Task: estimate the r2SCAN+D3(BJ) result for cinnabar (HgS) (space group P3_221, no. 154) (-1.6% (11-20) biaxial strain).
Answer: lowest zone-center optical phonon frequency (negative if imaginary) 37.41 cm-1

Task: estimate the r2SCAN result for Sc4TiO8 (space group C2/m, no. 12) (+1.5% equibiaxial strain in (010), other strain components zero).
Answer: lowest zone-center optical phonon frequency (negative if imaginary) -210.7 cm-1, average electronic part of the relative permittivity 4.429 and directionally averaged long-wavelength refractive index 2.104

Task: estimate the MACE-MPA-0 (machine-learned potential) result for TiNb2TaC3 (space group R3m, no. 160).
Answer: lowest zone-center optical phonon frequency (negative if imaginary) 83.65 cm-1

Task: estimate the PET-OMAD-S (machine-learned potential) result for Pt2AuZn3 (space group P4/mmm).
Answer: lowest zone-center optical phonon frequency (negative if imaginary) 51.40 cm-1

Q: What does PBEsol give for ScTiMo4 (space group F-43m, no. 216)?
A: The lowest zone-center optical phonon frequency (negative if imaginary) is 165.1 cm-1, the electron-phonon coupling strength λ is 0.374 and the electron MFP at 300 K is 6.511 nm.

Task: estimate the SevenNet-l3i5 (machine-learned potential) result for Zr2MoAg (space group P4/mmm, no. 123) (remark: doubtful: it relaxed to a cell whose proportions differ from the given one's by over 8%).
Answer: lowest zone-center optical phonon frequency (negative if imaginary) 89.80 cm-1

Q: What does PBEsol give for Cs2Cd2SPo2 (space group C2/m) (+2% uniaxial strain along [001])?
A: The lowest zone-center optical phonon frequency (negative if imaginary) is 29.67 cm-1.

Task: estimate the r2SCAN result for MgMnC2O6 (space group R-3, no. 148) (-1.5% (10-10) biaxial strain).
Answer: lowest zone-center optical phonon frequency (negative if imaginary) 175.9 cm-1

Q: What does PET-OMAD-S+D3(BJ) (machine-learned potential) give for β-V2O5?
A: The lowest zone-center optical phonon frequency (negative if imaginary) is 98.62 cm-1.

Task: estimate the PBEsol result for Sn7Se2Te5 (space group C2/m, no. 12) (applied [100]–[010] shear of +3%).
Answer: lowest zone-center optical phonon frequency (negative if imaginary) -26.67 cm-1

Q: What does LDA give for GaSeF (space group R3m) (at 6 GPa)?
A: The lowest zone-center optical phonon frequency (negative if imaginary) is 141.3 cm-1.

Q: What does r2SCAN+D3(BJ) give for HfZrTiS6 (space group P3m1)?
A: The lowest zone-center optical phonon frequency (negative if imaginary) is 23.15 cm-1.

Q: What does PET-OMat-S (machine-learned potential) give for In4BAs3Sb2 (space group R3m, no. 160)?
A: The lowest zone-center optical phonon frequency (negative if imaginary) is 25.64 cm-1.

Q: What does r2SCAN give for CuSn2GaO4 (space group C2/m, no. 12) (+3% axial strain along [001] at fixed cross-section)?
A: The lowest zone-center optical phonon frequency (negative if imaginary) is 67.79 cm-1.

Q: What does r2SCAN give for Sc3ZnAl2 (space group P4/mmm, no. 123) (-1.5% (110) biaxial strain)?
A: The lowest zone-center optical phonon frequency (negative if imaginary) is 122.3 cm-1.

Q: What does r2SCAN give for Ir3PtAl4 (space group Pmmm, no. 47)?
A: The lowest zone-center optical phonon frequency (negative if imaginary) is 87.33 cm-1.

Task: estimate the HSEsol result for La3Cd2 (space group I4/mmm).
Answer: lowest zone-center optical phonon frequency (negative if imaginary) 45.03 cm-1

Q: What does PBEsol give for In3AlPN3 (space group P3m1)?
A: The lowest zone-center optical phonon frequency (negative if imaginary) is 55.45 cm-1.

Q: What does r2SCAN give for Zn2Ga2Sn2Sb5P (space group C2, no. 5)?
A: The lowest zone-center optical phonon frequency (negative if imaginary) is 44.27 cm-1.

Q: What does r2SCAN give for Co4GaAlSn2 (space group Pmmm, no. 47)?
A: The lowest zone-center optical phonon frequency (negative if imaginary) is 84.87 cm-1.

Task: estimate the r2SCAN result for Y3Zn2CdIn6 (space group C2/m) (+2% uniaxial strain along [010]).
Answer: lowest zone-center optical phonon frequency (negative if imaginary) 43.87 cm-1

Task: estimate the r2SCAN result for ε-Bi2O3 (space group Pccn, no. 56) (-3% (100) biaxial strain).
Answer: lowest zone-center optical phonon frequency (negative if imaginary) 29.32 cm-1, average electronic part of the relative permittivity 5.200 and directionally averaged long-wavelength refractive index 2.280
As measured, unstrained Bi2O3 (P21/c) has a refractive index of 2.45 (at 589 nm).

Task: estimate the PET-OMat-S (machine-learned potential) result for InAl2B2N5 (space group Imm2, no. 44).
Answer: lowest zone-center optical phonon frequency (negative if imaginary) 132.4 cm-1

Q: What does r2SCAN give for rock-salt CdS (space group Fm-3m) (+1.5% uniaxial strain along [001])?
A: The lowest zone-center optical phonon frequency (negative if imaginary) is 104.6 cm-1.

Q: What does r2SCAN give for BaInGaTe4 (space group P-42m, no. 111)?
A: The lowest zone-center optical phonon frequency (negative if imaginary) is 31.80 cm-1.

Q: What does r2SCAN give for Cu5Si (space group P-62m, no. 189) (-1% uniaxial strain parallel to [11-20])?
A: The lowest zone-center optical phonon frequency (negative if imaginary) is 116.3 cm-1.

Task: estimate the PBEsol result for RuNi8 (space group I4/mmm, no. 139).
Answer: lowest zone-center optical phonon frequency (negative if imaginary) 173.2 cm-1

Q: What does PBEsol give for Ca2Bi2O7 (space group C2/m, no. 12)?
A: The lowest zone-center optical phonon frequency (negative if imaginary) is -84.62 cm-1.

Task: estimate the PET-OMat-S (machine-learned potential) result for AlB2-type ScB2 (space group P6/mmm) (+1.6% biaxial strain in the (0001) plane, other dimensions held).
Answer: lowest zone-center optical phonon frequency (negative if imaginary) 395.4 cm-1

Task: estimate the r2SCAN result for Cs3TaO2S2 (space group Imm2, no. 44) (keeping the Cs3VO2S2 lattice) (remark: doubtful: it relaxed to a cell whose proportions differ from the given one's by over 8%).
Answer: lowest zone-center optical phonon frequency (negative if imaginary) -72.31 cm-1, average electronic part of the relative permittivity 3.073 and directionally averaged long-wavelength refractive index 1.753

Q: What does HSE06 give for cubic Laves phase NbCr2 (+0.5% (001) biaxial strain)?
A: The lowest zone-center optical phonon frequency (negative if imaginary) is 197.1 cm-1.

Q: What does MACE-MPA-0 (machine-learned potential) give for Pb6CdSTe6 (space group R3m, no. 160) (-1.5% (0001) biaxial strain)?
A: The lowest zone-center optical phonon frequency (negative if imaginary) is 19.83 cm-1.